First-principles data

La$_2$FeZnO$_6$ in R$\bar{3}$ / PBEsol+SOC / calculated band gap 0.0 eV
MgCu2Se2 in R-3m / HSE12s / calculated band gap 1.6 eV